- orthorhombic Ba4SeTe3 (space group No. 47), neutral vacant barium site (site 3 of 3), calculated in a cell of 32 atoms: LDA (remark: doubtful) M_tot per cell 0.015 μB
- tetragonal Cs4TeHI (100) (space group No. 107), 14.1 Å thick film: HSEsol theoretical band gap E_g 1.77 eV